Relaxed structures from a DFT study of interstitial F at the Si core of the Lomer edge dislocation in SiC (F-43m)

They can include metastable forms and reference structures, such as a clean host or a free molecule. Learned potentials proposed many of the starting structures, and made any amorphous part.

The defect in the dipole's cell (C280FSi280, net moment 1 μB), relaxed in r2SCAN:
561
Lattice="15.3561 -15.482 -1.5404 15.3562 15.482 1.5401 0 0 12.3218" pbc="T T T"
Si 15.298 -13.819 0.001
C 16.952 -12.72 0.002
C 13.907 -12.649 0.001
Si 15.746 -9.395 0.001
Si 18.826 -9.442 0.001
Si 12.736 -9.317 0
Si 9.728 -9.206 0
C 20.432 -8.358 0
C 14.275 -8.262 0.001
C 17.313 -8.306 0.001
C 8.187 -8.191 0
C 11.269 -8.204 0
Si 6.645 -5.166 0
Si 9.733 -5.165 0
Si 12.747 -5.075 0
Si 15.745 -4.994 0.001
Si 18.828 -4.954 0.001
Si 21.967 -4.886 0
Si 25.115 -4.885 0
C 8.188 -4.178 0
C 5.174 -4.057 0
C 11.203 -4.057 0
C 14.176 -3.911 0.001
C 17.225 -3.865 0.001
C 20.345 -3.795 0.001
C 26.741 -3.794 0
C 23.543 -3.697 0
Si 6.724 -1.101 0
Si 9.668 -1.105 0
Si 4.068 -0.68 0
Si 12.312 -0.685 0
Si 1.083 -0.585 0
Si 15.295 -0.589 0
Si 18.372 -0.521 0
Si 28.713 -0.517 0
Si 21.555 -0.368 0
Si 25.529 -0.366 0
F 8.191 -0.231 -0.001
C 15.057 -14.905 1.541
Si 14.069 -11.561 1.541
Si 17.116 -11.628 1.542
C 18.755 -10.561 1.542
C 15.659 -10.487 1.542
C 12.674 -10.371 1.541
Si 8.188 -7.182 1.541
Si 11.275 -7.185 1.541
Si 14.291 -7.195 1.541
Si 17.329 -7.194 1.541
Si 20.437 -7.206 1.541
Si 23.542 -7.212 1.54
C 6.64 -6.172 1.541
C 9.734 -6.172 1.541
C 12.779 -6.117 1.541
C 15.792 -6.085 1.541
C 18.871 -6.079 1.541
C 21.989 -6.041 1.54
Si 8.19 -3.171 1.522
Si 5.226 -3.028 1.548
Si 11.153 -3.027 1.548
Si 14.068 -2.829 1.545
Si 17.112 -2.761 1.541
Si 20.263 -2.669 1.541
Si 26.821 -2.67 1.54
Si 23.54 -2.54 1.541
C 6.766 -2.041 1.534
C 9.611 -2.042 1.535
C 3.907 -1.766 1.544
C 12.473 -1.768 1.545
C 15.486 -1.675 1.541
C 18.574 -1.615 1.541
C 28.517 -1.613 1.54
C 21.777 -1.483 1.541
C 25.31 -1.481 1.54
Si 6.184 1.432 1.547
Si 10.195 1.433 1.544
Si 3.019 1.6 1.543
Si 13.355 1.601 1.542
Si 16.43 1.663 1.54
Si 19.442 1.759 1.541
Si 27.641 1.759 1.54
Si 22.253 2.085 1.54
Si 24.83 2.086 1.54
C 8.183 2.405 1.535
C 4.756 2.659 1.541
C 11.619 2.661 1.541
C 14.778 2.763 1.541
C 17.823 2.833 1.541
C 20.703 3.051 1.541
C 26.382 3.051 1.541
C 23.542 3.324 1.541
Si 6.62 5.942 1.54
Si 9.752 5.941 1.539
Si 12.903 6.04 1.54
Si 15.983 6.087 1.541
Si 18.993 6.164 1.541
Si 22.001 6.276 1.541
C 8.187 7.104 1.54
C 11.298 7.125 1.54
C 14.417 7.178 1.54
C 17.455 7.221 1.541
C 20.461 7.279 1.541
Si 18.986 10.407 1.54
Si 12.901 10.529 1.54
Si 15.988 10.489 1.541
C 14.507 11.619 1.54
C 17.557 11.573 1.541
Si 15.307 -13.819 3.081
C 13.912 -12.65 3.081
C 16.963 -12.724 3.081
Si 15.747 -9.395 3.082
Si 18.827 -9.443 3.082
Si 12.737 -9.317 3.081
Si 9.728 -9.206 3.081
C 20.432 -8.358 3.081
C 14.275 -8.263 3.081
C 17.314 -8.306 3.082
C 8.187 -8.191 3.081
C 11.269 -8.204 3.081
Si 6.651 -5.157 3.079
Si 9.726 -5.156 3.079
Si 12.745 -5.073 3.082
Si 15.743 -4.994 3.083
Si 18.828 -4.954 3.082
Si 21.967 -4.886 3.081
Si 25.115 -4.885 3.081
C 8.188 -4.158 3.07
C 5.176 -4.056 3.084
C 11.201 -4.057 3.083
C 14.175 -3.911 3.083
C 17.224 -3.864 3.082
C 20.344 -3.795 3.081
C 26.742 -3.793 3.081
C 23.542 -3.697 3.081
Si 7.036 -1.028 3.092
Si 9.344 -1.029 3.091
Si 4.16 -0.679 3.086
Si 12.222 -0.682 3.085
Si 1.11 -0.585 3.081
Si 15.266 -0.588 3.081
Si 18.364 -0.521 3.081
Si 28.722 -0.517 3.081
Si 21.552 -0.369 3.081
Si 25.531 -0.367 3.081
C 5.882 0.372 3.084
C 10.493 0.374 3.082
C 2.786 0.514 3.081
C 13.59 0.516 3.08
C 16.672 0.577 3.081
C 19.765 0.674 3.081
C 27.321 0.674 3.081
C 22.724 1.069 3.081
C 24.36 1.069 3.081
Si 8.186 3.573 3.077
Si 4.901 3.766 3.083
Si 11.475 3.764 3.082
Si 14.613 3.852 3.082
Si 17.659 3.918 3.081
Si 20.608 4.1 3.081
Si 26.476 4.101 3.081
Si 23.542 4.287 3.081
C 6.593 4.777 3.079
C 9.779 4.776 3.079
C 12.974 4.923 3.081
C 16.069 4.996 3.081
C 19.055 5.111 3.081
C 22.013 5.272 3.081
C 25.072 5.272 3.081
Si 11.292 8.274 3.08
Si 14.401 8.287 3.081
Si 17.44 8.286 3.081
Si 20.456 8.296 3.082
C 9.74 9.442 3.081
C 12.859 9.405 3.081
C 15.939 9.399 3.081
C 18.951 9.366 3.082
Si 14.619 12.719 3.082
Si 17.667 12.652 3.084
C 16.249 13.809 3.081
C 15.061 -14.905 4.621
Si 14.07 -11.562 4.621
Si 17.12 -11.63 4.621
C 18.757 -10.563 4.621
C 15.661 -10.488 4.621
C 12.674 -10.371 4.621
Si 8.187 -7.18 4.62
Si 11.272 -7.182 4.62
Si 14.29 -7.194 4.621
Si 17.329 -7.193 4.622
Si 20.437 -7.206 4.621
Si 23.542 -7.212 4.621
C 6.642 -6.167 4.619
C 9.732 -6.168 4.619
C 12.778 -6.116 4.621
C 15.792 -6.085 4.622
C 18.871 -6.079 4.621
C 21.989 -6.041 4.621
Si 8.189 -3.168 4.621
Si 5.245 -3.013 4.625
Si 11.133 -3.012 4.625
Si 14.053 -2.822 4.622
Si 17.106 -2.76 4.622
Si 20.26 -2.668 4.621
Si 26.824 -2.669 4.621
Si 23.54 -2.54 4.621
C 6.769 -2.046 4.62
C 9.607 -2.046 4.62
C 3.923 -1.759 4.622
C 12.455 -1.76 4.622
C 15.475 -1.673 4.622
C 18.568 -1.614 4.621
C 28.522 -1.612 4.621
C 21.775 -1.482 4.621
C 25.312 -1.481 4.621
Si 6.231 1.441 4.624
Si 10.146 1.44 4.623
Si 3.041 1.6 4.622
Si 13.334 1.601 4.621
Si 16.421 1.664 4.621
Si 19.439 1.759 4.621
Si 27.645 1.759 4.621
Si 22.253 2.085 4.621
Si 24.83 2.085 4.621
C 8.185 2.405 4.62
C 4.774 2.654 4.621
C 11.6 2.655 4.62
C 14.767 2.759 4.621
C 17.818 2.832 4.621
C 20.701 3.05 4.621
C 26.384 3.05 4.621
C 23.542 3.323 4.621
Si 6.621 5.942 4.621
Si 9.751 5.941 4.62
Si 12.902 6.04 4.621
Si 15.983 6.087 4.622
Si 18.993 6.164 4.622
Si 22.002 6.276 4.621
C 8.187 7.104 4.62
C 11.297 7.125 4.621
C 14.416 7.178 4.621
C 17.454 7.22 4.621
C 20.461 7.279 4.622
Si 18.989 10.409 4.622
Si 12.902 10.53 4.621
Si 15.989 10.49 4.622
C 14.508 11.62 4.622
C 17.558 11.573 4.623
Si 15.307 -13.819 6.161
C 13.912 -12.65 6.161
C 16.963 -12.724 6.161
Si 15.747 -9.395 6.161
Si 18.827 -9.443 6.161
Si 12.735 -9.316 6.161
Si 9.727 -9.205 6.161
C 20.432 -8.358 6.161
C 14.275 -8.263 6.161
C 17.314 -8.307 6.161
C 8.187 -8.189 6.161
C 11.267 -8.202 6.161
Si 6.649 -5.157 6.161
Si 9.728 -5.156 6.161
Si 12.741 -5.07 6.161
Si 15.74 -4.991 6.161
Si 18.826 -4.953 6.161
Si 21.966 -4.886 6.161
Si 25.116 -4.885 6.161
C 8.188 -4.17 6.161
C 5.176 -4.056 6.161
C 11.2 -4.056 6.161
C 14.171 -3.908 6.161
C 17.221 -3.863 6.161
C 20.343 -3.795 6.161
C 26.743 -3.793 6.161
C 23.542 -3.697 6.161
Si 7.038 -1.033 6.161
Si 9.342 -1.033 6.161
Si 4.17 -0.674 6.161
Si 12.209 -0.677 6.161
Si 1.117 -0.583 6.161
Si 15.261 -0.586 6.161
Si 18.36 -0.52 6.161
Si 28.725 -0.516 6.161
Si 21.552 -0.369 6.161
Si 25.532 -0.367 6.161
C 5.893 0.377 6.161
C 10.483 0.378 6.161
C 2.792 0.515 6.161
C 13.583 0.516 6.161
C 16.669 0.577 6.161
C 19.763 0.674 6.161
C 27.323 0.674 6.161
C 22.724 1.069 6.161
C 24.361 1.069 6.161
Si 8.187 3.577 6.161
Si 4.905 3.763 6.161
Si 11.47 3.761 6.16
Si 14.61 3.85 6.161
Si 17.657 3.917 6.161
Si 20.608 4.1 6.162
Si 26.476 4.101 6.161
Si 23.542 4.287 6.161
C 6.594 4.778 6.161
C 9.778 4.778 6.16
C 12.971 4.921 6.16
C 16.068 4.995 6.161
C 19.054 5.111 6.162
C 22.013 5.272 6.162
C 25.072 5.272 6.161
Si 11.292 8.274 6.161
Si 14.401 8.287 6.161
Si 17.441 8.287 6.161
Si 20.459 8.299 6.16
C 9.74 9.442 6.161
C 12.86 9.405 6.161
C 15.94 9.399 6.162
C 18.953 9.367 6.162
Si 14.625 12.721 6.161
Si 17.68 12.659 6.163
C 16.259 13.811 6.161
C 15.057 -14.906 7.701
Si 14.069 -11.561 7.701
Si 17.116 -11.628 7.7
C 18.754 -10.561 7.701
C 15.659 -10.487 7.701
C 12.673 -10.371 7.701
Si 8.187 -7.18 7.702
Si 11.272 -7.182 7.702
Si 14.29 -7.194 7.701
Si 17.329 -7.193 7.701
Si 20.437 -7.206 7.701
Si 23.542 -7.212 7.701
C 6.642 -6.167 7.703
C 9.732 -6.168 7.703
C 12.778 -6.116 7.701
C 15.791 -6.085 7.701
C 18.87 -6.079 7.701
C 21.989 -6.042 7.701
Si 8.189 -3.168 7.701
Si 5.245 -3.013 7.698
Si 11.133 -3.012 7.697
Si 14.053 -2.822 7.701
Si 17.106 -2.76 7.701
Si 20.26 -2.668 7.702
Si 26.824 -2.669 7.701
Si 23.54 -2.54 7.701
C 6.769 -2.046 7.702
C 9.607 -2.046 7.702
C 3.923 -1.76 7.7
C 12.455 -1.761 7.7
C 15.475 -1.673 7.701
C 18.568 -1.614 7.702
C 28.522 -1.612 7.701
C 21.775 -1.482 7.701
C 25.312 -1.481 7.701
Si 6.232 1.441 7.699
Si 10.146 1.441 7.698
Si 3.04 1.6 7.701
Si 13.334 1.601 7.701
Si 16.421 1.664 7.701
Si 19.439 1.759 7.702
Si 27.645 1.759 7.701
Si 22.253 2.085 7.701
Si 24.83 2.085 7.701
C 8.185 2.405 7.702
C 4.775 2.654 7.702
C 11.6 2.655 7.701
C 14.767 2.759 7.701
C 17.818 2.832 7.701
C 20.701 3.05 7.701
C 26.384 3.05 7.701
C 23.542 3.323 7.701
Si 6.621 5.942 7.702
Si 9.751 5.941 7.701
Si 12.902 6.04 7.7
Si 15.983 6.087 7.701
Si 18.994 6.165 7.701
Si 22.002 6.277 7.701
C 8.187 7.104 7.702
C 11.297 7.125 7.701
C 14.416 7.178 7.701
C 17.455 7.221 7.701
C 20.463 7.281 7.701
Si 18.992 10.412 7.701
Si 12.903 10.53 7.701
Si 15.992 10.491 7.701
C 14.511 11.621 7.701
C 17.562 11.575 7.702
Si 15.298 -13.82 9.241
C 16.952 -12.72 9.24
C 13.907 -12.649 9.241
Si 15.746 -9.395 9.241
Si 18.826 -9.442 9.241
Si 12.736 -9.317 9.241
Si 9.728 -9.206 9.241
C 20.431 -8.358 9.242
C 14.275 -8.263 9.241
C 17.313 -8.306 9.241
C 8.187 -8.191 9.241
C 11.268 -8.204 9.241
Si 6.651 -5.157 9.244
Si 9.726 -5.156 9.243
Si 12.745 -5.073 9.24
Si 15.743 -4.994 9.24
Si 18.828 -4.954 9.241
Si 21.967 -4.886 9.241
Si 25.116 -4.885 9.241
C 5.176 -4.056 9.239
C 11.201 -4.057 9.239
C 14.175 -3.911 9.239
C 17.224 -3.864 9.241
C 20.344 -3.795 9.242
C 26.742 -3.794 9.241
C 23.542 -3.697 9.241
Si 7.036 -1.029 9.23
Si 9.344 -1.029 9.229
Si 4.16 -0.679 9.237
Si 12.222 -0.682 9.237
Si 1.11 -0.585 9.241
Si 15.266 -0.588 9.241
Si 18.364 -0.521 9.242
Si 28.722 -0.517 9.241
Si 21.552 -0.369 9.242
Si 25.531 -0.367 9.241
C 5.882 0.372 9.239
C 10.493 0.374 9.239
C 2.786 0.514 9.242
C 13.59 0.516 9.241
C 16.672 0.577 9.242
C 19.765 0.674 9.241
C 27.321 0.674 9.241
C 22.724 1.069 9.242
C 24.36 1.069 9.241
Si 8.186 3.573 9.244
Si 4.901 3.766 9.24
Si 11.475 3.764 9.238
Si 14.613 3.852 9.24
Si 17.659 3.918 9.241
Si 20.608 4.1 9.241
Si 26.475 4.102 9.241
Si 23.542 4.287 9.241
C 6.593 4.777 9.243
C 9.779 4.776 9.242
C 12.974 4.923 9.24
C 16.069 4.996 9.24
C 19.055 5.112 9.241
C 22.013 5.272 9.241
C 25.071 5.272 9.241
Si 11.292 8.275 9.241
Si 14.401 8.287 9.241
Si 17.441 8.286 9.241
Si 20.459 8.299 9.242
C 9.74 9.442 9.241
C 12.86 9.405 9.241
C 15.94 9.399 9.241
C 18.953 9.367 9.241
Si 14.626 12.721 9.241
Si 17.68 12.659 9.24
C 16.259 13.811 9.241
C 8.188 -4.158 9.253
C 15.037 -14.906 10.782
Si 14.068 -11.561 10.782
Si 17.114 -11.628 10.782
C 18.753 -10.561 10.782
C 15.658 -10.487 10.782
C 12.673 -10.371 10.782
Si 8.188 -7.182 10.781
Si 11.275 -7.185 10.781
Si 14.291 -7.195 10.781
Si 17.329 -7.194 10.782
Si 20.437 -7.206 10.782
Si 23.542 -7.212 10.781
C 6.64 -6.172 10.781
C 9.734 -6.172 10.781
C 12.779 -6.117 10.781
C 15.792 -6.085 10.782
C 18.871 -6.079 10.782
C 21.989 -6.041 10.782
Si 8.19 -3.17 10.8
Si 5.226 -3.028 10.774
Si 11.153 -3.027 10.774
Si 14.068 -2.829 10.778
Si 17.112 -2.762 10.782
Si 20.263 -2.669 10.782
Si 26.821 -2.67 10.781
Si 23.54 -2.54 10.782
C 6.766 -2.041 10.788
C 9.611 -2.041 10.786
C 3.907 -1.766 10.779
C 12.473 -1.768 10.777
C 15.486 -1.675 10.781
C 18.574 -1.615 10.782
C 28.517 -1.613 10.781
C 21.777 -1.483 10.782
C 25.31 -1.481 10.782
Si 6.183 1.432 10.775
Si 10.195 1.433 10.778
Si 3.02 1.6 10.78
Si 13.355 1.601 10.779
Si 16.43 1.663 10.782
Si 19.442 1.759 10.782
Si 27.641 1.759 10.782
Si 22.253 2.085 10.782
Si 24.83 2.086 10.782
C 8.182 2.405 10.787
C 4.755 2.659 10.782
C 11.62 2.661 10.779
C 14.778 2.763 10.78
C 17.823 2.834 10.781
C 20.703 3.051 10.782
C 26.382 3.051 10.781
C 23.542 3.324 10.782
Si 6.62 5.942 10.782
Si 9.752 5.941 10.782
Si 12.903 6.04 10.781
Si 15.983 6.087 10.781
Si 18.993 6.164 10.781
Si 22.002 6.276 10.781
C 8.187 7.104 10.782
C 11.298 7.125 10.781
C 14.417 7.178 10.781
C 17.455 7.22 10.781
C 20.461 7.279 10.781
Si 18.989 10.409 10.78
Si 12.902 10.53 10.781
Si 15.989 10.489 10.78
C 14.508 11.62 10.781
C 17.559 11.573 10.779
C 5.749 0.372 12.322
C 10.63 0.375 12.321
C 2.728 0.52 12.322
C 13.647 0.521 12.322
C 16.693 0.577 12.322
C 19.772 0.674 12.322
C 27.313 0.674 12.322
C 22.725 1.069 12.322
C 24.359 1.07 12.322
Si 8.187 3.574 12.322
Si 4.897 3.767 12.322
Si 11.476 3.765 12.321
Si 14.616 3.851 12.322
Si 17.66 3.918 12.322
Si 20.609 4.1 12.322
Si 26.475 4.102 12.322
Si 23.542 4.288 12.322
C 6.591 4.777 12.322
C 9.781 4.776 12.321
C 12.976 4.923 12.321
C 16.071 4.997 12.322
C 19.055 5.112 12.322
C 22.013 5.273 12.322
C 25.071 5.273 12.322
Si 11.292 8.275 12.322
Si 14.401 8.287 12.322
Si 17.44 8.286 12.322
Si 20.457 8.296 12.321
C 9.74 9.442 12.322
C 12.859 9.404 12.322
C 15.939 9.399 12.322
C 18.952 9.366 12.321
Si 14.619 12.719 12.321
Si 17.667 12.652 12.319
C 16.25 13.809 12.321
